{"formula": "titanium palladium germanide (Ti2PdGe2)", "sg": "P4/mbm", "xc": "PBEsol", "formation energy [eV/atom]": -0.69}
{"formula": "CoPTe", "sg": "Pmn21", "xc": "PET-OMat-S (machine-learned potential)", "formation energy [eV/atom]": -0.29}
{"formula": "tantalum tin oxide (Ta2SnO6)", "sg": "C2/m", "xc": "LDA", "remark": "doubtful: it includes the strain energy of another functional's geometry", "formation energy [eV/atom]": -2.77}
{"formula": "Ti2WCu4Al intermetallic", "sg": "P21/m", "xc": "PET-OMat-S (machine-learned potential)", "formation energy [eV/atom]": -0.04}